Calculated properties

r²SCAN gives B8MnV5 (C2) an energy of formation of -0.79 eV/atom.